Calculated properties

[DD-r2SCAN] monoclinic gallium sesquioxide, defect pair of a substitutional sulfur impurity at the oxygen site and a vacancy on the gallium sublattice, Ga site: 4-fold O coordination, mean distance 1.84 Å, O site: 3-fold Ga coordination, mean distance 1.87 Å, net moment 0 μB (q = +3) and 1 μB (q = +2) (remark: it has rearranged away from the named sites; the same atoms are lower as another defect; one charge is never the lowest (negative U); such values missed their lab check): E(q = +3, R_eq of q = +2) − E(q = +3, R_eq of q = +3) = 1.71 eV
[HSE06-D3(BJ)//r2SCAN+rVV10] fluorinated monoclinic HfO2(-111) surface at a F coverage of 18.3 nm⁻², reaction HfH2* + 2 F* → Hf vacancy + HfH2F2(g) at a top Hf atom (originally bonded to 6 F; already out on the surface, 6.3 Å from its lattice site), with surface reconstruction, 1.31 nm² surface cell (remark: not checked against measurements; includes a rearrangement of the surface; the surface has many rebuilt forms, and lower ones may exist; the surface is metastable, as it has a lower form): energy cost of releasing the etch product from the surface into the gas phase = 2.54 eV
[r2SCAN+rVV10] hydroxyl-terminated MgO(111) slab (13.1 bridging OH/nm²) that has adsorbed 6.6 HCl/nm², 0.92 nm² surface cell (remark: a rebuilt layer, which a real surface needn't reach; from a provisional projection): avg. ICOHP(O–Mg) before modification (intact back bonds, lifted surface O bound to 1 added H) = -1.52 eV, ⟨ICOHP⟩ of intact O–Mg back bonds after modification (lifted surface O carrying 1 added H) = -1.48 eV
[transition-state theory with Eckart tunneling on r2SCAN-D4//ωB97X-D3(BJ)] gas-phase protolytic ligand exchange between TaBr5 and CH3CH(CH3)OH forming Ta(CH3CH(CH3)O)Br4 and HBr (remark: the same calculation in ωB97M-V missed its lab check on rates; overstated, as the saddle lies below the reactants): log10 of the high-pressure-limit rate constant (cm³ molecule⁻¹ s⁻¹) at 100 °C = -12.4, log10 of the high-pressure-limit rate constant (cm³ molecule⁻¹ s⁻¹) at 200 °C = -13.1, log10 of the high-pressure-limit rate constant (cm³ molecule⁻¹ s⁻¹) at 300 °C = -13.5, log10 of the high-pressure-limit rate constant (cm³ molecule⁻¹ s⁻¹) at 400 °C = -13.7
[RPBE//rev-vdW-DF2] Ir(MeCp) adsorbed on Ir(111) precovered with 3.7 N per nm², 1.61 nm² cell (remark: the same calculation in rev-vdW-DF2 missed its lab check on clean surfaces): formation energy relative to Ir(s), CH4(g) and H2(g) = 6.81 eV
[r2SCAN] Ge atom inserted into amorphous Zr2Al2O7, net charge +3, mean of per-cell minimum-energy sites (remark: this method missed its lab check; a learned potential made the glass): NN distance around Ge = 1.85 Å
[r2SCAN ΔSCF on r2SCAN+rVV10 geometries] bare (0001)-oriented β-Si3N4 surface, C atom (in C8H12Pt; bonded to 3 H and Pt; C-Pt 2.00 Å) of reacted Pt(MeCp)Me3 (split into C9H15Pt (on N and Si) and H (on N)), adsorbed at a surface density of 0.67 × 10¹⁴ per cm² (remark: its lab check passed, but had no case like this; the surface is metastable, as it has a lower form; other products may be lower): C 1s BE (vs. E_vac of the adsorbate-free surface, one-point calibration to experiment) = 290.41 eV
[r2SCAN on HSE06 geometries] InGaZnO4 (indium gallium zinc oxide) (space group P2/m), defect pair of a substitutional nitrogen impurity at the oxygen site and a substitutional nitrogen impurity at the oxygen site, Ga and Zn ordered in rows, charge +2, spin 1, on the O site with 2 Ga and 2 Zn at a mean 1.99 Å and the O site with 3 In and 1 Zn at a mean 2.12 Å, about C1 symmetry, nucleus: Zn with 3 O at 1.96 to 2.00 Å and 1 N at 2.08 Å, 2.83 Å from the atom with the most spin (remark: the ground state is unsure; the isotropic part lacks core polarization): ⁶⁷Zn isotropic hyperfine interaction A_iso = 31.6 MHz, ⁶⁷Zn dipolar hyperfine coupling T (A∥ = a_iso + 2T) = 2.77 MHz